interstitial O near the interface of amorphous SiO2 on amorphous InGaZnO4 (model 2), 6.3 Å into the amorphous InGaZnO4 from interface 2, bonded to 1 Ga + 1 In + 1 Zn at charge +2, bonded to 1 Ga + 1 In + 1 Zn at charge -2
functional: HISS
remark: one site in one model; shallow levels aren't counted; the defect moves or rebonds away from this site; its depth differs with its charge
equilibrium charge state for E_F = E_VBM of a-InGaZnO4: 2 e
equilibrium defect charge in the n-type limit, E_F = E_C of amorphous InGaZnO4: -2 e

V_O + N near the interface of a-Al2O3 on a-InGaZnO4, a-InGaZnO4 side of interface 1, d = 2.4 Å
functional: HISS
remark: one site in one model; shallow levels aren't counted; includes a wider rearrangement of the stack; a more oxidized form may be more stable
equilibrium charge state for E_F = E_VBM of a-InGaZnO4: 5 e

V_O + H near the interface of a-HfO2 on a-InGaZnO4, a-InGaZnO4 side of interface 1, d = 6.3 Å
functional: HSE06
remark: one site in one model; shallow levels aren't counted; the passivant doesn't stay bonded at the defect; includes a wider rearrangement of the stack; its depth differs with its charge
equilibrium charge state for E_F = E_VBM of a-InGaZnO4: 3 e
equilibrium defect charge in the n-type limit, E_F = E_C of amorphous InGaZnO4: 1 e